crystal; symmetry; functional; c_v at 298 K [J/g·K]
half-Heusler TiIrAs; F-43m, No. 216; r2SCAN; 0.218
TlClO3 (thallous chlorate); R3m, No. 160; r2SCAN; 0.329
GeSiO4; I-4; r2SCAN; 0.581
La3CoGaS7; P63, No. 173; r2SCAN; 0.359